Simulation summary

SevenNet-0 (machine-learned potential) predicts that Lu3Bi2SbO6 (space group C2/m) has an energy of formation of -2.4 eV per atom.